## amorphous InGaZnO4 (cooled at 270 K/ps), O atom (bonded to 2 In and 2 Zn; 3.64 Å from the defect) at interstitial H (charge +1; as a hydroxyl; nearest metals In at 2.6 Å, In at 2.7 Å, In at 2.8 Å, Ga at 2.8 Å and Zn at 2.9 Å)
r2SCAN results
remark: such values missed their lab check; a learned potential made the glass; includes a lasting rearrangement of the glass
quadrupole coupling C_Q of ¹⁷O: 3.18 MHz
field-gradient asymmetry η: 0.59

## am-Ga2O3, O atom (bonded to 4 Ga; 3.50 Å from the defect) at an O vacancy (charge +2; the missing O was bonded to 3 Ga; nearest metals Ga at 2.1 Å, Ga at 2.4 Å, Ga at 3.0 Å, Ga at 3.2 Å and Ga at 3.5 Å)
r2SCAN results
remark: such values missed their lab check; a learned potential made the glass; the structure isn't a minimum in HSE06; includes a lasting rearrangement of the glass
quadrupole coupling C_Q of ¹⁷O: 2.78 MHz
field-gradient asymmetry η: 0.51

## amorphous In-Ga-Zn oxide (In:Ga:Zn = 2:1:1), O atom (bonded to 1 In, 1 Ga and 1 Zn; 3.24 Å from the defect) at an O vacancy (charge +2; the missing O was bonded to 1 In and 2 Ga; nearest metals Ga at 2.3 Å, In at 2.5 Å, Ga at 2.6 Å, In at 3.1 Å and In at 3.6 Å)
r2SCAN results
remark: such values missed their lab check; a learned potential made the glass
quadrupole coupling C_Q of ¹⁷O: 4.74 MHz
field-gradient asymmetry η: 0.69

## amorphous In-Ga-Zn oxide (In:Ga:Zn = 1:1:4), O atom (bonded to 2 Ga and 2 Zn; 2.80 Å from the defect) at an O vacancy (charge 0; the missing O was bonded to 2 Ga and 1 Zn; nearest metals Ga at 1.4 Å, Ga at 1.6 Å, Zn at 1.7 Å, Ga at 3.1 Å and Ga at 3.5 Å)
LAK on r²SCAN geometries results
remark: such values missed their lab check; a learned potential made the glass
quadrupole coupling C_Q of ¹⁷O: 3.87 MHz

## amorphous indium gallium zinc oxide with an atomic ratio of In:Ga:Zn = 1:1:2, O atom (bonded to 1 In, 1 Ga and 2 Zn; 3.73 Å from the defect) at an O vacancy holding two H (charge 0; as two H on metals; the missing O was bonded to 1 In and 3 Zn; nearest metals Zn at 1.8 Å, In at 2.1 Å, Zn at 2.1 Å, Zn at 2.6 Å and Zn at 3.5 Å)
r2SCAN results
remark: such values missed their lab check; a learned potential made the glass
quadrupole coupling C_Q of ¹⁷O: 3.35 MHz
field-gradient asymmetry η: 0.47

## amorphous In-Ga-O with In:Ga = 1:1, O atom (bonded to 2 In and 1 Ga at 1.82 to 2.22 Å), quenched sample no. 2, free of defects
r2SCAN results
remark: such values missed their lab check; a learned potential made the glass
quadrupole coupling C_Q of ¹⁷O: 4.89 MHz
field-gradient asymmetry η: 0.48

## amorphous indium gallium zinc oxide with an atomic ratio of In:Ga:Zn = 1:3:6, O atom (bonded to 1 Ga and 2 Zn at 1.80 to 2.13 Å), quenched sample no. 2, free of defects
HSE06 on r²SCAN geometries results
remark: such values missed their lab check; a learned potential made the glass
quadrupole coupling C_Q of ¹⁷O: 3.95 MHz

## amorphous indium gallium zinc oxide with an atomic ratio of In:Ga:Zn = 1:4:1, O atom (of a hydroxyl; neighbours Ga at 1.94 Å (which has 5 O), In at 2.09 Å (5 O); H at 0.987 Å; 0.99 Å from the defect) at interstitial H (charge +1; as a hydroxyl; nearest metals Ga at 2.4 Å, Ga at 2.6 Å, In at 2.6 Å, Ga at 2.8 Å and Ga at 2.9 Å)
HSE06 on r²SCAN geometries results
remark: such values missed their lab check; a learned potential made the glass; includes a lasting rearrangement of the glass
quadrupole coupling C_Q of ¹⁷O: 6.89 MHz
field-gradient asymmetry η: 0.26

## amorphous In-Zn oxide (In:Zn = 1:1), O atom (bonded to 2 In and 2 Zn at 2.02 to 2.20 Å) (the higher in coupling of 2 such), defect-free, quenched sample 1
HSE06 on r²SCAN geometries results
remark: such values missed their lab check; a learned potential made the glass
quadrupole coupling C_Q of ¹⁷O: -2.30 MHz

## amorphous indium gallium zinc oxide with an atomic ratio of In:Ga:Zn = 1:2:1, O atom (bonded to 3 Ga at 1.84 to 2.02 Å), quenched sample no. 1, free of defects
HSE06 on r²SCAN geometries results
remark: such values missed their lab check; a learned potential made the glass; the sign means little, as η is near 1
quadrupole coupling C_Q of ¹⁷O: 3.51 MHz

## amorphous Ga-Zn oxide (Ga:Zn = 2:1), O atom (bonded to 2 Ga and 1 Zn; 3.22 Å from the defect) at an O vacancy holding two H (charge +2; as one H on metal and a hydroxyl; the missing O was bonded to 3 Ga; nearest metals Ga at 1.6 Å, Ga at 2.0 Å, Ga at 2.3 Å, Zn at 3.1 Å and Ga at 3.2 Å)
HSE06 on r²SCAN geometries results
remark: such values missed their lab check; a learned potential made the glass
quadrupole coupling C_Q of ¹⁷O: 5.70 MHz

## amorphous In-Zn oxide (In:Zn = 5:1), O atom (bonded to 3 In at 2.03 to 2.08 Å), defect-free, quenched sample 1
r²SCAN with semicore states results
remark: such values missed their lab check; a learned potential made the glass
quadrupole coupling C_Q of ¹⁷O: 4.88 MHz

## amorphous In-Ga-O with In:Ga = 1:2, O atom (bonded to 3 Ga; 3.04 Å from the defect) at an O vacancy (charge +2; the missing O was bonded to 1 In and 2 Ga; nearest metals Ga at 1.7 Å, Ga at 1.9 Å, In at 2.2 Å, In at 3.2 Å and Ga at 3.5 Å)
r2SCAN results
remark: such values missed their lab check; a learned potential made the glass
quadrupole coupling C_Q of ¹⁷O: 5.64 MHz
field-gradient asymmetry η: 0.29

## amorphous In-Zn-O with In:Zn = 1:3, O atom (bonded to 1 In and 3 Zn; 3.58 Å from the defect) at an O vacancy holding one H (charge -1; as H on metal; the missing O was bonded to 3 In and 1 Zn; nearest metals In at 1.7 Å, Zn at 2.0 Å, Zn at 2.2 Å, Zn at 2.7 Å and Zn at 3.0 Å)
r2SCAN results
remark: such values missed their lab check; a learned potential made the glass; it may ionize in a larger cell; metals trap two of the electrons, and in HSE06 such forms are almost never as stable as charge +1; the sign means little, as η is near 1
quadrupole coupling C_Q of ¹⁷O: 4.13 MHz
field-gradient asymmetry η: 0.97

## amorphous indium gallium zinc oxide with an atomic ratio of In:Ga:Zn = 1:3:2, O atom (bonded to 1 In, 2 Ga and 1 Zn; 2.52 Å from the defect) at an O vacancy holding one H (charge +1; as H on metal; the missing O was bonded to 1 In and 2 Ga; nearest metals Ga at 1.8 Å, In at 2.1 Å, Ga at 2.8 Å, Ga at 3.2 Å and Ga at 3.2 Å)
LAK on r²SCAN geometries results
remark: such values missed their lab check; a learned potential made the glass
quadrupole coupling C_Q of ¹⁷O: 3.42 MHz

## amorphous In-Ga-Zn oxide (In:Ga:Zn = 2:2:1), O atom (bonded to 1 In, 1 Ga and 2 Zn; 3.88 Å from the defect) at interstitial H (charge +1; as a hydroxyl; nearest metals In at 2.5 Å, In at 2.7 Å, In at 2.7 Å, In at 2.7 Å and Zn at 2.7 Å)
r2SCAN results
remark: such values missed their lab check; a learned potential made the glass; includes a lasting rearrangement of the glass
quadrupole coupling C_Q of ¹⁷O: 3.24 MHz
field-gradient asymmetry η: 0.39

## amorphous In-Ga-O with In:Ga = 3:1, O atom (bonded to 2 In and 2 Ga at 1.99 to 2.22 Å), quenched sample no. 1, free of defects
r²SCAN with semicore states results
remark: such values missed their lab check; a learned potential made the glass
quadrupole coupling C_Q of ¹⁷O: 2.23 MHz

## amorphous indium gallium zinc oxide with an atomic ratio of In:Ga:Zn = 3:1:1, O atom (bonded to 3 In and 1 Zn; 3.31 Å from the defect) at an O vacancy (charge 0; the missing O was bonded to 3 In and 1 Ga; nearest metals In at 1.7 Å, Ga at 1.7 Å, In at 2.6 Å, In at 2.8 Å and In at 3.5 Å)
LAK on r²SCAN geometries results
remark: such values missed their lab check; a learned potential made the glass
quadrupole coupling C_Q of ¹⁷O: 2.47 MHz

## amorphous In-Ga-Zn oxide (In:Ga:Zn = 10:1:1), O atom (bonded to 4 In; to 3 In without the defect; 2.67 Å from the defect) at an O vacancy holding two H (charge 0; as two H on metals; the missing O was bonded to 4 In; nearest metals In at 2.1 Å, In at 2.2 Å, In at 2.3 Å, In at 2.3 Å and In at 3.4 Å)
r2SCAN results
remark: such values missed their lab check; a learned potential made the glass
quadrupole coupling C_Q of ¹⁷O: 2.74 MHz
field-gradient asymmetry η: 0.60

## amorphous indium gallium zinc oxide with an atomic ratio of In:Ga:Zn = 2:1:2, O atom (bonded to 2 In and 2 Zn; 3.19 Å from the defect) at an O vacancy holding one H (charge +1; as H on metal; the missing O was bonded to 2 In and 2 Zn; nearest metals In at 2.1 Å, In at 2.3 Å, Zn at 2.5 Å, Zn at 3.1 Å and In at 3.7 Å)
r2SCAN results
remark: such values missed their lab check; a learned potential made the glass
quadrupole coupling C_Q of ¹⁷O: 2.22 MHz
field-gradient asymmetry η: 0.63

## amorphous In-Zn-O with In:Zn = 2:1, O atom (bonded to 2 In and 1 Zn at 1.95 to 2.16 Å), quenched sample no. 1, free of defects
r²SCAN with semicore states results
remark: such values missed their lab check; a learned potential made the glass
quadrupole coupling C_Q of ¹⁷O: 4.96 MHz

## amorphous In-Zn-O with In:Zn = 1:5, O atom (bonded to 1 In and 3 Zn; 3.60 Å from the defect) at interstitial H (charge +1; as a hydroxyl; nearest metals Zn at 2.4 Å, In at 2.8 Å, Zn at 2.8 Å, Zn at 2.8 Å and In at 2.9 Å)
r2SCAN results
remark: such values missed their lab check; a learned potential made the glass; includes a lasting rearrangement of the glass
quadrupole coupling C_Q of ¹⁷O: -2.10 MHz
field-gradient asymmetry η: 0.47

## amorphous indium gallium zinc oxide with an atomic ratio of In:Ga:Zn = 4:1:1, O atom (bonded to 3 In and 1 Ga; 2.52 Å from the defect) at interstitial H (charge -1; as H on metal; nearest metals Zn at 1.8 Å, In at 1.8 Å, In at 2.8 Å, Ga at 2.9 Å and In at 3.0 Å)
r2SCAN results
remark: such values missed their lab check; a learned potential made the glass; usually not the lowest form at this charge
quadrupole coupling C_Q of ¹⁷O: -1.62 MHz
field-gradient asymmetry η: 0.60